DFT results

When the initial uptake of HfCl4 after the inhibitor diethyl sulfide (100 Pa; a full layer wherever it stays) on clean ruthenium (0001) versus OH-terminated amorphous HfO2 (6.7 OH/nm²) (precursor gas at 10 Pa) is calculated with transition-state theory on optB88-vdW//r2SCAN+rVV10 (no better than guessing on published processes) (remark: r2SCAN+rVV10 missed its lab check on sticking probabilities; first steps on ideal surfaces, not a film's selectivity; one patch of a glass that a learned potential made; this approach missed its lab check on selectivity; uptake on HfO2 may be too high; uptake on Ru(0001) is rough), the log10 of the uptake rate ratio of Ru(0001) to HfO2 at 150 °C is 0.0.